Calculated properties

Compound & System & Method & Remark & E_seg (best site, relative to the matching site in bulk CoSi2, negative if bound) [eV] \\
\hline
manganese substituting for Si at the Σ5 (310)[001] symmetric tilt grain boundary in fluorite CoSi2 & 1.12 solute atoms/nm² & RPBE & not checked against measurements; a lower structure may exist & -0.59 \\